Computed values

Ta2CrS5Se in Cm, sheet, 2 layers by r²SCAN+D3(BJ) → DOS within ~0.2 eV of E$_{F}$ 0.362 states/eV per atom, spin polarization near E$_{F}$ -100 %, max. atomic spin moment m$_{s}$ 2.265 Bohr magnetons